- P-4m2 phase of GaAlAs2 in which tellurium substitutes for 6.25% of the arsenic atoms (1.4×10²¹ dopants per cm³), ordered alloy, periodically repeated neutral dopants, lattice constants fixed at the undoped r2SCAN values, no SOC: LAK on r²SCAN geometries (remark: the same calculation in HSE06 missed its lab check) Burstein–Moss shift of the undoped host at the same electron concentration in the rigid-band approximation 0.372 eV, optical effective mass m*_opt from rigidly filling the undoped host's conduction band with as many electrons 0.386 m_0, bare plasma frequency ω_p of the pristine host under rigid-band n-type doping to the same carrier density 2.21 eV